Calculated properties

formula & symmetry & system & functional & remark & result \\
\hline
tetragonal Au₂Pd₅Te & I4/mmm, No. 139 & - & PBEsol & - & B0 178 GPa \\
rhombohedral AlGa₃InN₆Sc & R3, No. 146 & - & PET-OMat-S (machine-learned potential) & - & single-crystal elastic constant C44 75.83 GPa; Γ-point frequency of the computational cell's topmost phonon branch 692.7 1/cm; mixing enthalpy with respect to R3 InGa₃Al₂N₆ and R3 InGa₃Sc₂N₆ 3.222 meV per atom; Voigt-Reuss-Hill Poisson ratio ν_VRH 0.282; vL (polycrystal) 6.926 km s⁻¹; shear sound speed (polycrystalline) 3.817 km s⁻¹ \\
orthorhombic Co₄LaY & Pmmm, No. 47 & Ni_Co (site 2 of 2), substituted fraction x = 1/16 & PBEsol & - & cell parameter a 3.840 Å; b 4.062 Å; cell parameter along the c axis 6.683 Å; average of the 3 shortest interatomic distances from the doping site 2.307 Å; relative change in mean atomic volume -0.066 % \\
tetragonal Ga₅Mn₂ & P4/mbm, No. 127 & (100) slab, t_film = 13.0 Å & r2SCAN & - & density of states N(E) averaged over approximately EF ± 0.2 eV 0.411 states/eV per atom; spin polarisation in the vicinity of the Fermi level -13.25 %; maximum local spin moment 3.374 Bohr magnetons \\
L12 AuCu₃ & Pm3̄m, No. 221 & In_Cu, x_In = 16.7% & r2SCAN & - & density of states N(E) averaged over approximately EF ± 0.4 eV 0.277 states/eV per atom \\
Ti2Ga & Cmcm & (001) surface, 4.5 Å film & HSE06 & - & density of states N(E) averaged over approximately EF ± 0.2 eV 1.115 states/eV per atom \\
trigonal As₂Au₂C₄TaZr₇ & P3m1, No. 156 & intermediate pair & PBEsol & doubtful: the cell, or its vacuum, may be too small for this result & E(pair) − E(isolated defects) 0.023 eV \\
rhombohedral HfNb₂Ta₂ & R3̄m, No. 166 & (101̄1) slab, t_film = 11.7 Å & r2SCAN & - & density of states N(E) averaged over approximately EF ± 0.2 eV 1.409 states/eV per atom \\
tetragonal Al₄LaSc₅ & P4/mmm, No. 123 & Y_La, substituted fraction x = 1/4 & PBEsol & - & substitutional energy 0.0 eV \\
BaLa2FeS5 & I4/mcm & neutral Ba vacancy, 36-atom cell, from the pure elements & r²SCAN+rVV10 & - & formation energy 5.7 eV \\
rhombohedral barium metastannate & R3̄c, No. 167 & - & LDA & - & E_form -2.6 eV per atom \\
RbK2I3 & Immm & - & PBEsol & - & mean atomic volume 45 Å³/atom \\
tetragonal Fe₃RuTi₄ & P4/mmm, No. 123 & - & SevenNet-0 (machine-learned potential) & - & min. optical phonon freq. at Γ (imag. as negative) 53.53 1/cm \\
monoclinic NiO₄V & C2/c, No. 15 & - & r²SCAN+rVV10 & doubtful: it includes the strain energy of another functional's geometry & E_form -1.9 eV per atom \\
SrSn2Te3 & P-3m1 & (11-20) surface, 11.3 Å film & PBEsol & - & E_surf 0.5 J m⁻² \\
tetragonal Ca₄Ga₃Mg & P4/mmm, No. 123 & V_Ga (q = 0) (site 3 of 3), 32 atoms per supercell & HSE06 & - & density of states N(E) averaged over approximately EF ± 0.4 eV 0.420 states/eV per atom \\
orthorhombic MgO₄VZn & Imma, No. 74 & - & r2SCAN & doubtful: the cells may differ in a second way, such as a distortion that only some of them made, so their differences needn't come from the stated change & calculated bandgap energy 0.2 eV \\
tetragonal BeGeNa₂Se₄ & I4̄, No. 82 & Se_Na (q = 0) (site 2 of 2), vs. pure elements, 32 atoms/cell & r2SCAN & doubtful & formation energy 4.2 eV \\
monoclinic HfS₈Sn₃ & Pm, No. 6 & V_S (q = 0) (site 4 of 8), 24 atoms per supercell & optB88-vdW & - & calculated occupied-unoccupied gap 0.000 eV \\
tetragonal ClFRb & I4/mmm, No. 139 & Fᵢ (q = 0), 30 atoms per supercell & LDA & - & calculated largest energy gap near the Fermi level 2.717 eV; calculated occupied-unoccupied gap 0.030 eV \\
MnRhCl6 & C2 & sheet, 2 layers & r2SCAN & - & ionization potential 6.8 eV \\
SrPb2F6 & Immm & (110) surface, 10.1 Å film & HSE06 & - & calculated Eg (direct) 5.936 eV \\
tetragonal Al₂NiPt & I4̄m2, No. 119 & V_Pt (q = 0), 36 atoms per supercell & r2SCAN & - & average outward displacement of the defect's nearest neighbors -0.083 Å; greatest distance moved by any host atom 0.246 Å \\
tetragonal plutonium(III) oxybromide & P4/nmm, No. 129 & (100) slab, t_film = 4.0 Å & r2SCAN & - & conduction band minimum below the vacuum level 3.6 eV \\
CaLaCo4 & F-43m & Ta substituting for Ca, 1 in 4 & r2SCAN & - & density of states N(E) averaged over approximately EF ± 0.4 eV 0.946 states/eV per atom; spin polarisation in the vicinity of the Fermi level -53.54 %; total spin moment per cell 16.46 Bohr magnetons; maximum local spin moment 1.412 Bohr magnetons \\
NbMo & Fd-3m & (110) surface, 9.0 Å film & r2SCAN & - & work function φ 4.4 eV \\
rhombohedral Co₃IrNi & R3m, No. 160 & (112̄0) slab, t_film = 6.4 Å & PBEsol & - & calculated bandgap energy 0.0 eV \\
trigonal C₄MoSiW₂ & P3m1, No. 156 & - & mTASK & - & density of states N(E) averaged over approximately EF ± 0.2 eV 0.410 states/eV per atom \\
tetragonal KLi₂SbSe₄ & I4̄2m, No. 121 & - & HSE06 & - & calculated Eg (direct) 2.378 eV \\
CrCo & Pmma & (001) surface, 8.6 Å film & PBEsol & - & work function φ 4.4 eV \\
zinc-blende mercury(II) selenide & - & Ir_Hg, substituted fraction x = 1/16 & LDA & doubtful: the moment doesn't fit the electron count, so bands are partly filled on this k-mesh & total spin moment per cell 1.59 Bohr magnetons; maximum local spin moment 0.628 Bohr magnetons \\
monoclinic NiPdSn & P2₁/m, No. 11 & (001) slab, t_film = 12.4 Å & HSE06 & doubtful: it includes the strain energy of another functional's geometry & E_surf 0.8 J m⁻² \\